r²SCAN on HSE06 geometries gives a defect pair of a Fe interstitial and a substitutional B atom in diamond cubic Si (No. 227) (charge +1, spin 2, about Cs symmetry, nucleus: Si with 1 B at 2.14 Å, 3 Si at 2.37 to 2.45 Å and 1 Fe at 2.64 Å, 2.64 Å from the atom with the most spin) a net spin on the atom (in its Voronoi cell) of 0.013 electrons.